Computed values

When the reaction HfCp(OMe)3 → Hf(OMe)3* + C5H5* (HfCp(OMe)3 = (cyclopentadienyl)trimethoxohafnium) on model ruthenium native oxide, disordered RuO₂ on Ru(0001), OH density 3.8 per nm² (surface cell area 1.57 nm²) is calculated with rev-vdW-DF2//r2SCAN+rVV10 (remark: r2SCAN+rVV10 missed its lab check on barriers; a lower path may exist; includes a change of the surface's moments; includes a rearrangement of the surface; its electronic state is in doubt; one patch of a glass that a learned potential made), the activation barrier relative to the adsorbed state is 1.55 eV.